Task: estimate the r2SCAN+rVV10 result for MgZnSi2P4 (Pc).
Answer: V/N 19.8 A^3/atom

Q: What does r2SCAN give for tetragonal Tl2ZnSiP4 (#121)?
A: The V/N is 22.8 A^3/atom.